Calculated properties

With HSE06-D3(BJ)//r²SCAN+rVV10, we obtain for the reaction Ni(OCH3)* + Cl* + CH3OH(g) → Ni(OCH3)2* + HCl(g) at the added Ni atom (originally bonded to 4 Cl) on NiCl2(10-14) with one added NiCl2 unit (1.44 nm² cell) (remark: not checked against measurements) a reaction energy of the ligand's uptake of 0.44 eV.
With rev-vdW-DF2//r²SCAN+rVV10, we obtain for the reaction GaBr* + F* + SiBr4(g) → GaBr2* + SiFBr3(g) at the added Ga atom (originally bonded to 6 F) on GaF3(01-12) + 1 GaF3 unit (2.01 nm² cell) (remark: not checked against measurements; a state may be metastable) a reaction energy of the ligand's uptake of -0.85 eV.
With ωB97M-V//r²SCAN+rVV10, we obtain for the reaction Al(py)* + pyridine(g) → Al(py)2* (py = pyridine) at a top Al atom (originally bonded to 5 F) on AlF3 in the amorphous phase (1.39 nm² cell) (remark: not checked against measurements; a state may be metastable; one site of one small amorphous model) a reaction energy of the ligand's uptake of -1.66 eV.
With RPBE//r²SCAN+rVV10, we obtain for the reaction Zr(THF)* + THF(g) → Zr(THF)2* at a top Zr atom (originally bonded to 6 F; already out on the surface, 6.4 Å from its lattice site) on fluorine-terminated m-ZrO2(-111) with a F surface density of 18.0 nm⁻² (in a rebuilt form of the surface, 1.33 nm² cell) (remark: not checked against measurements; includes a rearrangement of the surface; the last uptake includes an O atom's return to its site; the surface has many rebuilt forms, and lower ones may exist; the surface is metastable, as it has a lower form) a reaction energy of the ligand's uptake of -0.39 eV.